Simulation summary

We ran r²SCAN on hexagonal BaFeO3 (10-11) (Ba2O5-terminated, with O beneath and, on the other side, BaO-terminated, with Fe beneath) and found that its mean surface energy is 0.98 J/m² and its mean tensile surface stress averaged over directions is 0.1 N/m.